Computed values

methylated amorphous SiO2 (a model of SiOCH), with 2.8 Si-CH3 and 1.4 OH per nm², RuO4 adsorbed on a full inhibitor layer of butyltrihydroxysilane (bound by Si(nBu)(OH)3 → SiC4H11O3* + H*; 2.8 per nm²), less one molecule per cell,, 1.45 nm² cell, gas at 10 Pa by transition-state theory on optB88-vdW//r²SCAN+rVV10 (remark: not checked against measurements; one patch of a glass that a learned potential made; the slab may have a lower form; with estimated vibrations) → log10 of the equilibrium fractional coverage by the intact molecule, ignoring reactions (250 °C) -4.2
InGaZnO₄ in the amorphous state, O atom (neighbours Ga at 1.86 Å (which has 4 O), Zn at 2.07 Å (4 O), Ga at 2.18 Å (5 O), In at 2.27 Å (5 O); 2.53 Å from the defect) at an O vacancy (charge +1; the missing O was bonded to 1 In, 1 Ga and 1 Zn; nearest metals Ga at 1.8 Å, In at 2.1 Å, Zn at 2.7 Å, Zn at 3.0 Å and Ga at 3.4 Å) by r2SCAN meta-GGA (remark: not checked against measurements; a learned potential made the glass; this form is never the stable one in HSE06) → isotropic ¹⁷O hyperfine coupling -101 MHz, principal ¹⁷O hyperfine value (smallest in size) -88.0 MHz, principal ¹⁷O hyperfine value (middle in size) -88.0 MHz, principal ¹⁷O hyperfine value (largest in size) -127 MHz
Mo/InSe monolayer with one upper-face Se monovacancy (one Mo atom, no substrate), as adsorbed, bottom-side approach by r²SCAN+rVV10 (remark: this method missed its lab check) → height above the sheet's mid-plane -4.14 Å
substitutional B on the Ta site 0.6 Å below the N-terminated ε-TaN(101̄1) surface, boron relaxes away from the ideal site by rev-vdW-DF2 (remark: this method missed its lab check on pure metals) → substitution energy (B taken from gaseous BH3 minus 3/2 H2, Ta returned to solid Ta) 0.57 eV, segregation energy (from the like site 3.7 Å deep, negative if this site is favored) -2.99 eV